Computed values

Calculations on SnO (Pmn21) with r²SCAN+rVV10 yield a density of 5.88 g/cc, a decomposition energy ΔE_d (compound minus competing phases) of 130 meV/atom and a cohesive energy E_c of 4.49 eV/atom. In experiments on SnO (P4/nmm), the cohesive energy is 833 kJ/mol (heats of formation). In experiments on SnO (black tetragonal, P4/nmm), the density is 6.32 g/cm³.
With r²SCAN+rVV10, we obtain for NdBr2Cl (Pm) a formation energy per atom of -2.37 eV/atom.
Calculations on In2BiAs (I-42d) with r²SCAN+rVV10 yield a cell volume per atom of 32.6 Å³/atom.
Calculations on NiAs2O4 (P42/mbc) with r²SCAN yield a maximum on-site magnetic moment of 1.64 μ_B, a magnetization of 0.00 T and a lowest energy among non-FM spin configurations, referenced to FM of -12 meV per magnetic atom.